DFT results

According to PET-MAD-S 1.6 (machine-learned potential), TlNaAg<sub>2</sub>Se<sub>2</sub> (P-3m1, trigonal) has an elastic stiffness constant C<sub>44</sub> of 12.24 GPa, a Poisson's ratio (Voigt–Reuss–Hill average) of 0.328, a v<sub>L</sub> (polycrystal) of 2.814 km/s, a shear sound speed (polycrystalline) of 1.423 km/s and a Debye temperature from elastic constants of 163.6 K.
According to r2SCAN meta-GGA, NaCuC<sub>2</sub> (P4/mmm, tetragonal) (biaxially strained by -1% in the (110) plane) has an average volume per atom of 17 Å3/atom.
According to MACE-MPA-0 (machine-learned potential), Zr<sub>2</sub>TiAg<sub>3</sub>Zn<sub>3</sub>In<sub>3</sub> (Cmm2, orthorhombic) has a polycrystalline shear modulus in the Voigt-Reuss-Hill approximation of 30.66 GPa, a Young's modulus (Voigt–Reuss–Hill average) of 81.94 GPa, a highest Γ-point phonon frequency of the simulation cell of 174.2 cm-1, an alloy formation enthalpy from the P4mm parent compounds TiAgZnIn and ZrAgZnIn of 3.086 meV per atom, a Poisson's ratio (Voigt–Reuss–Hill average) of 0.337 and a v<sub>L</sub> (polycrystal) of 3.923 km/s.
According to r²SCAN-L, Ti<sub>2</sub>W<sub>7</sub> (P-3m1, trigonal) has an average volume per atom of 16 Å3/atom.
At the TPSS level, Mg<sub>4</sub>HgSTe<sub>4</sub> (R3m, rhombohedral) (remark: doubtful: it includes the strain energy of another functional's geometry) shows an E<sub>f</sub> of -0.8 eV per atom.
At the r2SCAN meta-GGA level, Y<sub>2</sub>AgAuTe (P-6m2, hexagonal) (at 1.5 GPa) (remark: without LO-TO splitting) shows an ω<sub>max</sub>(Γ) of 201 cm-1.
At the SevenNet-0 (machine-learned potential) level, Mg<sub>2</sub>Sc<sub>2</sub>Cu (I4/mmm, tetragonal) shows an E<sub>f</sub> of -0.2 eV per atom.
According to PET-MAD-S 1.6 (machine-learned potential), Cd5MgSSe5 (R3) has a lowest q = 0 optical phonon frequency ν<sub>opt</sub> (minus sign if imaginary) of 36.90 cm-1.